Computed values

[DFT-r2SCAN] LuCrO4Cl (C2/m): Cl 3p electron count per atom (filled states) = 5.4, mean energy of the filled chlorine 3p states measured from the valence band edge = -1.30 eV, O 2p electron count per atom (filled states) = 4.7, mean energy of the filled oxygen 2p states measured from the valence band edge = -3.37 eV
[DFT-r2SCAN] VRuIrZn (F-43m): V 3d electron count per atom (filled states) = 3.8, band center ε_3d − EF of occupied V states = -3.13 eV, Ru 4d electron count per atom (filled states) = 7.5, band center ε_4d − EF of occupied Ru states = -2.96 eV, Ir 5d electron count per atom (filled states) = 8.1, band center ε_5d − EF of occupied Ir states = -3.75 eV
[DFT-r2SCAN] Tl3HgZn2F9 (P-3m1): Zn 3d electron count per atom (filled states) = 9.9, mean energy of the filled zinc 3d states measured from the valence band edge = -3.42 eV, F 2p electron count per atom (filled states) = 5.7, mean energy of the filled fluorine 2p states measured from the valence band edge = -2.71 eV
[r2SCAN+rVV10] SrSn3I8 (R-3m): Sn 5s electron count per atom (filled states) = 2.0, mean energy of the filled tin 5s states measured from the valence band edge = -5.35 eV, Sn 5p electron count per atom (filled states) = 1.7, I 5p electron count per atom (filled states) = 5.3, mean energy of the filled iodine 5p states measured from the valence band edge = -2.00 eV